At the r²SCAN+U level, VF2 (space group I4_1/amd) shows a mass density of 3.20 g/cm3 and an energy relative to competing phases of 122 meV atom⁻¹. Measurements on VF2 (P42/mnm) find a density of 3.96 g/cm³ (293 K).
According to r2SCAN, Ca2Pd3Be (space group R-3m) has a mass density of 6.42 g/cm3, an energy relative to competing phases of 19 meV atom⁻¹, an atomisation energy per atom of 3.99 eV/atom and a N(EF) of 0.28 per eV per atom.
According to r2SCAN, Rb2SbCl6 (space group C2/m) has a mass density of 3.13 g/cm3, an energy relative to competing phases of 14 meV atom⁻¹ and an atomisation energy per atom of 2.88 eV/atom.
At the r²SCAN+rVV10 level, Cu2MnSiSe4 (space group Pc) shows a mass density of 5.10 g/cm3, an energy relative to competing phases of 11 meV atom⁻¹ and an atomisation energy per atom of 3.91 eV/atom.
According to r2SCAN, Y4MgSe3S4 (space group Cm) has a mass density of 3.96 g/cm3 and an energy relative to competing phases of 36 meV atom⁻¹.
At the r²SCAN+rVV10 level, Tl2Ag2TeS (space group P2_1/m) shows a mass density of 8.50 g/cm3, an energy relative to competing phases of 12 meV atom⁻¹ and an atomisation energy per atom of 3.02 eV/atom.
According to r²SCAN+U, Ni2V2O7 (space group C2/m) has a mass density of 4.24 g/cm3.
According to r2SCAN, Tl2Te3 (space group I41md) has a mass density of 5.91 g/cm3 and an atomisation energy per atom of 2.28 eV/atom. Measurements on Tl2Te3 (monoclinic, Cc) find a density of 7.988 g/cm³ (X-ray density, X-ray diffraction).
At the r2SCAN level, CuMn2S4 (space group Fd-3m) shows a mass density of 4.14 g/cm3, an energy relative to competing phases of -42 meV atom⁻¹, an atomisation energy per atom of 3.96 eV/atom and a N(EF) of 0.37 per eV per atom.
At the r2SCAN level, BiO2 (space group Pna2_1) shows a mass density of 9.01 g/cm3 and an atomisation energy per atom of 3.75 eV/atom.
According to r2SCAN, Ca4Ga3 (space group P4/nmm) has a mass density of 3.15 g/cm3, an atomisation energy per atom of 2.80 eV/atom and a N(EF) of 0.603 per eV per atom.
According to r²SCAN+rVV10, HgAu2Se2 (space group Cmce) has a mass density of 9.60 g/cm3, an energy relative to competing phases of 34 meV atom⁻¹ and an atomisation energy per atom of 2.86 eV/atom.
According to r2SCAN, CaHgPb (space group P63/mmc) has a mass density of 8.70 g/cm3, an energy relative to competing phases of 96 meV atom⁻¹, an atomisation energy per atom of 2.22 eV/atom and a N(EF) of 0.31 per eV per atom.
According to r2SCAN, CsK2Ho(PO4)2 (space group P-3m1) has a mass density of 4.28 g/cm3 and an energy relative to competing phases of -18 meV atom⁻¹.
According to r2SCAN, EuTl3 (space group Pm-3m) has a mass density of 11.13 g/cm3, an energy relative to competing phases of -13 meV atom⁻¹, an atomisation energy per atom of 2.45 eV/atom and a N(EF) of 0.64 per eV per atom.
At the PBE level, RbLaSe2 (space group R-3m) shows a mass density of 4.57 g/cm3, an energy relative to competing phases of -138 meV atom⁻¹ and an atomisation energy per atom of 4.37 eV/atom.
According to r2SCAN, Cd2SiS4 (space group I-4) has a mass density of 3.89 g/cm3 and an atomisation energy per atom of 3.44 eV/atom.
According to r2SCAN, Gd2MgAl2 (space group P4/mbm) has a mass density of 5.19 g/cm3, an energy relative to competing phases of 50 meV atom⁻¹, an atomisation energy per atom of 3.73 eV/atom and a N(EF) of 0.58 per eV per atom.
At the r2SCAN level, Mo4N3 (space group I4/mmm) (treated as non-magnetic) shows a mass density of 9.22 g/cm3, an atomisation energy per atom of 5.51 eV/atom and a N(EF) of 1.002 per eV per atom.
According to PBE, PtSn4 (space group Ccce) has a mass density of 8.98 g/cm3, an energy relative to competing phases of -8 meV atom⁻¹, an atomisation energy per atom of 3.92 eV/atom and a N(EF) of 0.31 per eV per atom.
According to PBE, Cs2TlCrF6 (space group Fm-3m) has a mass density of 5.20 g/cm3, an energy relative to competing phases of -23 meV atom⁻¹ and an atomisation energy per atom of 4.06 eV/atom.
At the r2SCAN level, CrFeAl2 (space group Fm-3m) shows a mass density of 5.23 g/cm3, an energy relative to competing phases of 49 meV atom⁻¹, an atomisation energy per atom of 4.02 eV/atom and a N(EF) of 0.44 per eV per atom.
At the r²SCAN+rVV10 level, Zn2HfS4 (space group P-3m1) shows a mass density of 4.87 g/cm3, an energy relative to competing phases of 121 meV atom⁻¹ and an atomisation energy per atom of 4.40 eV/atom.
At the PBE level, ullmannite-type NiSbSe shows a mass density of 7.47 g/cm3, an energy relative to competing phases of -21 meV atom⁻¹, an atomisation energy per atom of 3.65 eV/atom and a N(EF) of 0.48 per eV per atom.